Relaxed structures from a DFT study of these cases:
- an N dangling bond (backed by three Ga) with O in place of the N near the interface of Si3N4 on the polar faces of Al0.25Ga0.75N
- an N dangling bond (backed by three Ga) near the interface of Si3N4 on the polar faces of Al0.25Ga0.75N

They can include metastable forms and reference structures, such as a clean host or a free molecule. Learned potentials proposed many of the starting structures, and made any amorphous part.

A periodic cell (Al20Ga55H20N145OSi50, charge +1, net moment 1 μB), relaxed in HSE06:
291
Lattice="11.4786 0 0 -0.4415 11.4701 0 -0.3003 -0.2072 23.7841" pbc="T T T"
H 7.383 10.241 0.003
N 10.201 1.2 0.469
N 0.035 6.627 0.541
N 9.176 4.423 0.684
N 6.999 1.968 0.799
N 3.835 2.711 0.834
N 0.755 3.52 0.838
N 6.1 5.027 0.77
N 2.135 8.888 0.841
N 10.556 9.659 0.818
N 4.309 11.07 0.765
N 5.267 8.02 0.901
N 1.637 0.405 0.952
N 3.102 5.799 0.964
O 8.319 7.326 1.045
N 7.495 10.385 0.995
Ga 8.749 2.49 1.243
Ga 10.136 7.841 1.322
Al 9.264 10.961 1.319
Ga 6.555 0.249 1.4
Ga 3.365 0.884 1.433
Al 0.41 1.672 1.352
Ga 5.692 3.177 1.398
Ga 10.957 4.864 1.403
Ga 1.791 7.044 1.38
Al 0.842 10.175 1.414
Ga 2.582 4.088 1.464
Ga 7.833 5.546 1.472
Al 4.766 6.256 1.459
Ga 7.006 8.6 1.515
Ga 3.916 9.317 1.485
N 9.236 10.927 3.234
N 0.363 1.746 3.27
N 8.798 2.503 3.251
N 10.967 4.834 3.315
N 10.108 7.828 3.286
N 0.866 10.063 3.324
N 6.536 0.187 3.354
N 3.498 0.942 3.38
N 5.665 3.306 3.357
N 2.579 4.043 3.41
N 7.825 5.523 3.386
N 4.83 6.314 3.377
N 1.737 7.1 3.374
N 6.954 8.596 3.432
N 3.905 9.307 3.412
Ga 1.69 0.433 3.909
Ga 10.103 1.23 3.937
Ga 7.003 1.994 3.918
Al 3.044 5.817 3.922
Ga 10.552 9.633 3.925
Ga 3.906 2.74 3.987
Ga 0.807 3.508 3.966
Ga 9.208 4.269 3.958
Al 6.087 5.038 3.982
Ga -0.03 6.597 3.992
Ga 8.335 7.328 3.962
Al 5.223 8.066 4.007
Al 2.145 8.842 3.992
Ga 7.459 10.416 3.957
Ga 4.353 11.129 4.023
N 1.696 0.446 5.888
N 10.1 1.213 5.892
N 6.991 1.942 5.896
N 3.897 2.735 5.933
N 0.777 3.53 5.924
N 9.254 4.285 5.907
N 6.106 5.027 5.868
N 3.001 5.829 5.853
N -0.029 6.546 5.944
N 8.337 7.346 5.907
N 5.196 8.114 5.89
N 2.168 8.838 5.897
N 10.539 9.636 5.879
N 7.426 10.439 5.913
N 4.373 11.114 5.979
Al 6.551 0.196 6.522
Ga 0.387 1.721 6.549
Ga 8.764 2.482 6.508
Ga 5.672 3.241 6.528
Ga 2.572 4.037 6.517
Al 10.984 4.789 6.52
Ga 7.876 5.546 6.492
Ga 4.775 6.307 6.512
Al 1.724 7.081 6.488
Ga 10.113 7.859 6.526
Ga 6.98 8.629 6.497
Al 3.898 9.35 6.516
Ga 0.834 10.131 6.54
Ga 9.213 10.901 6.534
Ga 3.455 0.946 6.554
N 6.538 0.2 8.432
N 10.99 4.778 8.421
N 7.826 5.54 8.433
N 1.728 7.079 8.386
N 6.945 8.611 8.447
N 3.923 9.313 8.412
N 3.424 0.983 8.524
N 0.417 1.684 8.526
N 8.759 2.487 8.454
N 5.634 3.268 8.495
N 2.612 3.992 8.489
N 4.824 6.301 8.481
N 10.105 7.896 8.473
N 0.846 10.175 8.518
N 9.212 10.9 8.491
Ga 9.196 4.296 9.021
Al 6.108 5.02 9.044
Ga -0.041 6.59 9.021
Ga 8.313 7.346 9.009
Al 5.223 8.076 9.023
Ga 10.088 1.22 9.102
Ga 6.985 1.981 9.081
Al 3.901 2.736 9.085
Ga 0.836 3.499 9.111
Ga 3.022 5.801 9.082
Ga 2.154 8.844 9.102
Ga 7.429 10.393 9.075
Ga 4.313 11.117 9.054
Al 1.716 0.437 9.159
Ga 10.559 9.678 9.18
N 9.192 4.301 10.95
N 6.125 4.992 10.95
N 8.339 7.369 10.922
N 5.207 8.068 10.918
N 3.907 2.743 11.002
N -0.021 6.63 10.95
N 7.43 10.397 11.044
N 4.266 11.03 11.002
N 1.683 0.436 11.089
N 10.068 1.283 11.052
N 7.038 1.967 11.06
N 0.816 3.485 11.125
N 2.964 5.819 11.058
N 2.174 8.788 11.078
N 10.554 9.74 11.205
Ga 10.959 4.857 11.521
Ga 6.467 0.151 11.584
Al 0.35 1.694 11.642
Al 8.787 2.567 11.574
Ga 5.678 3.217 11.601
Ga 7.865 5.611 11.576
Ga 4.788 6.262 11.552
Ga 10.092 7.889 11.598
Ga 6.981 8.584 11.558
Al 3.921 9.25 11.594
Ga 3.473 0.933 11.698
Ga 2.605 4.021 11.693
Al 1.66 7.061 11.676
Ga 9.132 11.012 11.744
Ga 0.933 10.1 11.857
H 0.246 1.548 13.228
H 3.699 1.112 13.276
N 6.111 0.022 13.421
N 8.928 2.943 13.383
N 6.965 8.267 13.449
N 10.777 5.195 13.451
N 8.055 5.762 13.499
N 4.971 6.105 13.47
N 9.979 7.803 13.494
N 1.398 7.112 13.562
N 4.043 8.683 13.555
N 2.994 4.25 13.705
N 9.031 -0.001 13.806
N 5.589 3.139 13.752
N 1.547 9.805 13.817
H 6.576 3.373 13.919
H -0.043 4.529 13.873
Si 9.135 4.562 13.931
H 4.243 9.619 13.942
Si 8.382 7.405 14.011
Si 5.474 7.629 14.049
Si -0.232 6.832 14.12
H 0.461 2.677 14.317
Si 4.65 4.654 14.27
Si 2.371 8.335 14.323
H 9.33 10.978 14.359
Si 5.648 1.344 14.454
Si 6.97 11.183 14.486
Si 8.853 1.719 14.563
N 0.542 3.422 15.021
Si 0.89 10.602 15.109
N 7.279 1.382 15.154
Si 2.125 3.959 15.214
N 1.529 0.812 15.356
N 10.671 10.665 15.536
N 9.186 4.325 15.602
N 3.343 2.801 15.672
N 8.452 7.858 15.717
N 4.661 0.518 15.753
N 10.11 1.853 15.759
N 5.677 7.664 15.757
N 6.58 10.184 15.787
N -0.4 6.801 15.873
Si 10.595 3.477 16.043
N 4.732 4.854 15.98
N 2.801 8.053 16.015
Si -0.095 0.819 16.136
Si 3.023 1.203 16.104
H 9.013 5.118 16.204
N 1.947 5.304 16.279
Si 7.027 8.596 16.3
N 1.278 10.039 16.748
Si 9.792 7.599 16.761
Si 4.368 7.959 16.753
Si 5.27 10.891 16.776
H 6.422 2.079 16.931
Si 4.543 3.367 16.857
Si 0.467 5.784 17.03
Si 3.452 5.43 17.083
Si -0.372 10.216 17.16
N 4.229 9.608 17.363
N 11.065 4.239 17.473
Si 2.499 9.181 17.452
N 5.684 2.374 17.575
N 2.591 1.408 17.747
H 6.806 6.086 17.735
N 10.289 8.933 17.796
N -0.137 0.339 17.858
N 6.834 0.144 18.025
N 3.484 4.017 18.043
N 9.397 6.453 17.962
N 4.063 6.734 17.965
N 7.073 8.786 18.011
H 2.014 0.669 18.125
N 0.591 6.774 18.454
H 8.717 2.175 18.582
Si 7.929 6.027 18.686
Si 7.362 10.384 18.726
Si 2.67 2.747 18.803
Si 10.057 3.918 18.918
Si 5.893 1.297 19.017
N 9.654 2.237 18.966
N 8.355 4.457 19.216
N 2.107 8.865 19.183
Si 10.362 0.71 19.274
Si 10.558 6.543 19.255
N 8.971 10.702 19.341
Si 10.094 9.319 19.501
Si 6.503 8.152 19.587
Si 4.278 6.311 19.694
N 4.973 -0.045 19.802
N 1.304 3.054 19.826
Si 1.599 7.288 19.797
N 10.934 5.001 19.941
N 3.828 2.308 19.962
N 5.417 4.925 20.029
N 2.563 5.883 20.122
N 7.495 6.894 20.136
N 4.893 7.954 20.129
N 6.398 2.505 20.22
N 9.884 7.801 20.193
N 6.633 9.788 20.166
N 2.135 0.347 20.335
Si 7.105 4.074 20.306
N -0.029 9.914 20.433
Si 1.713 10.089 20.416
Si 1.126 4.68 20.477
Si 4.894 3.385 20.617
Si 3.766 0.747 20.652
Si 4.782 9.768 20.652
Si 1.124 1.618 20.905
N 10.986 0.959 20.994
H -0.387 10.721 20.957
N 0.694 7.379 21.404
Si 8.683 7.422 21.373
H 0.147 8.238 21.356
N 3.134 9.916 21.508
Si 7.261 10.146 21.76
N 8.358 0.334 22
N 7.345 4.337 22.041
N 0.776 4.843 22.189
N 9.543 6.055 22.229
N 8.228 8.832 22.173
N 5.527 10.181 22.244
H 7.554 0.891 22.303
N 4.061 0.955 22.328
N 4.507 3.653 22.271
Si 9.805 1.279 22.375
N 1.666 2.311 22.392
N 10.107 3.056 22.39
H 5.452 6.146 22.401
Si -0.172 6.25 22.498
Si 8.956 4.431 22.696
Si 5.764 4.76 22.799
Si 4.048 10.842 22.801
Si 3.418 2.423 22.899
Si 0.367 3.362 22.9
H 1.899 8.664 23.605
H 10.188 9.441 23.58
H 4.986 7.854 23.665
